At the r²SCAN+rVV10 level, the reaction GaCl(g) + H* → GaHCl* (insertion in a surface bond) at a surface Ga atom on GaN(0001):H (three-quarters of the surface atoms H-terminated, A = 1.05 nm² per cell) shows a d_Ga-Ga (new bond, final state) of 2.44 angstrom and an interatomic distance of the newly created Ga-H bond in the reaction product of 1.54 angstrom.